DFT results

We ran r2SCAN with HSE06 band edges on fluorine on the oxygen site in zinc orthostannate (Zn₂SnO₄) (Cmmm, No. 65) (site 4j at 0 0.28 0.5) and found that its donor level (+/0) above Ev is 2.47 eV and its donor level (+/0) below Ec is 0.01 eV.

When the (101̄0) facet of 10H-zinc sulfide (P6₃mc, No. 186) (terminated by Zn₃S₃ over Zn₄S₄) is calculated with r²SCAN, the S surface-atom displacement along the outward normal, referenced to the slab center is 0.21 Å.

We ran HSE06 on a vacancy of N next to interstitial H in BN (F-43m) (remark: the atom fills the vacancy; v_N–H_i can rearrange into a lower defect; v_N can rearrange into a lower defect) and found that its pair binding energy (V_N• + Hᵢ• → (V_N–Hᵢ)••, energy cost of separating the pair) is 3.27 eV.

When Tl₃Fe₂Cl₉ (P3̄m1, No. 164) is calculated with r2SCAN+U+rVV10, the size of the spin moment per iron atom with spin-orbit interaction included is 3.96 μ_B.

When AgPdCl4 (P-1) is calculated with r2SCAN+rVV10, the E_hull is 50 meV/atom, the crystal binding energy relative to isolated atoms is 2.77 eV per atom and the mass density is 4.26 g/cm^3.

When rhodium dissolved at low concentration in rock-salt scandium monoselenide (Fm3̄m, No. 225) is calculated with r²SCAN (remark: it replaces Se; with a chemical potential of -3.57 eV for the replaced atom), the solution energy relative to the elemental solute is -1.98 eV.

We ran r2SCAN+rVV10 on a hole trapped by its own lattice distortion in HgIn₄P₄S (R3m, No. 160) (remark: no self-trapped carrier was found) and found that its EST is 0.00 eV.

When Sb on Sn's site in tetragonal SrSnO3 (I4/mcm) (in the growth that favours it most) is calculated with r2SCAN with HSE06 band edges, the defect formation energy with EF halfway between the VBM and CBM is -1.24 eV.